Calculations on a Ga atom (bonded to 4 O; 3.77 Å from the defect) at interstitial H (charge +1; as a hydroxyl; nearest metals In at 2.5 Å, Zn at 2.6 Å, Zn at 2.8 Å, Ga at 2.9 Å and Zn at 3.2 Å) in low-density amorphous structure of InGaZnO₄ at 5.53 grams per cubic centimetre with DFT (r2SCAN) (remark: not checked against measurements; a learned potential made the glass; without the cell's charged background, about 0.2 eV higher per unit of positive charge; with the core hole its sign may differ) yield a Ga 1s binding energy shift in the initial-state approximation, relative to the Ga mean in the pristine film of 0.08 eV and a Ga 1s binding energy shift without final-state effects, relative to the same atom in the absence of the defect of 0.04 eV.

With r²SCAN on r²SCAN+rVV10 geometries, we obtain for a C atom (in C6H17HfN2; bonded to 3 H and C; one of 2 alike) of the adsorbed product of the step O-Hf(NEtMe)3* + H2 → O-HfH(NEtMe)2* + HNEtMe (earlier: Hf(NEtMe)4 binds at O-H and loses NEtMe as HNEtMe) on silanol-terminated SiO₂ (α-cristobalite, (101) face) with 4.9 single ≡Si–OH sites per nm² (coverage 0.61 × 10¹⁴ cm⁻²) (remark: the product may have lower forms) a Q_Bader of C (ground state) of 0.09 e, an atoms-in-molecules (AIM) charge on C with the core vacancy present and its charge counted of -1.08 e, a number of electrons gained by the adsorbate on core-hole formation from Bader analysis, which overestimates the charge transfer of 0.05 and a highest minus lowest initial-state C 1s core-level shift (CLS) among like atoms of 0.19 eV.

Calculations on the elementary step CCHC* + * → CHC* + C* on Ru(0001) with rev-vdW-DF2 yield a r‡(C–C), breaking bond of 1.90 Å, a magnitude of the imaginary frequency at the transition state in the rigid-slab approximation of 325 1/cm, a q_Bader(ads) at the TS of -1.12 e and a ΔE_ZPE‡ for the forward reaction of -0.08 eV.